[r2SCAN+rVV10] CdTh₅Se₄ (#12): magnetic moment per atom = 0.00 Bohr magnetons per atom
[r²SCAN] ordered HfTe₀.₅Se₀.₅ (#187): magnetic moment per atom = 0.00 Bohr magnetons per atom
[r2SCAN+rVV10] BiAlSe2F4 (P-1): magnetic moment per atom = 0.00 Bohr magnetons per atom
[r²SCAN] ThRu3B2 (P6/mmm): magnetic moment per atom = 0.00 Bohr magnetons per atom